Simulation summary

* Al5W in P6322, vacancy-N pair (Vac_W–N_i): RPBE (remark: not checked against measurements) formation energy relative to that of N's most stable site (extreme Al-rich limit, where a native defect costs no energy) 0.88 eV, formation energy relative to that of N's most stable site (extreme W-rich limit, where a native defect costs no energy) 3.28 eV, formation energy relative to that of N's most stable site (chemical potentials midway between their two extremes) 2.08 eV